Simulation summary

crystal, system, theory, remark, contrib. of named motion to band [%]
(101)-oriented alpha-cristobalite SiO₂ with 4.9 Q3 Si-OH surface sites per nm², "band of the bend of SH bonded to Hf (mixed with the torsion of OH bonded to Si; one mode per cell) at the reacting site after the step O-HfBr3* + H2S → O-HfBr2(SH)* + HBr (earlier: HfBr4 binds at O-H and loses Br as HBr), lateral cell size 1.6 nm²", r2SCAN+rVV10, the product may have lower forms, 69